Computed values

With r2SCAN+rVV10, we obtain for one Sc atom on free-standing graphene with a six-atom hole (one ring) (remark: not checked against measurements; the atom falls into the opening, which then holds it; leaving the opening costs more) a barrier to pass through the sheet from where it lands of 0.00 eV.
Calculations on single Li atom on free-standing monolayer 1H-MoTe2 with a single Mo vacancy with rev-vdW-DF2 on r2SCAN+rVV10 geometries (remark: not checked against measurements; a trap on the path costs more to leave; assumes that the spin changes freely; leaving the opening costs more) yield a barrier to pass through the sheet from where it lands of 0.36 eV.